adsorbed Ti(CH3)Cl2 on Al-terminated Al3Ti(110) | rev-vdW-DF2 | shortest Ti-Ti bond length at the adsorbate/surface interface 2.64 Å | shortest interfacial Ti–Al bond, adsorbate Ti to surface Al 2.74 Å | shortest interfacial C–Al bond, adsorbate C to surface Al 2.15 Å | shortest interfacial Cl–Al bond, adsorbate Cl to surface Al 2.40 Å | intramolecular Ti–C bond length of the adsorbed species 2.31 Å | maximum C–H bond distance in the adsorbate 1.12 Å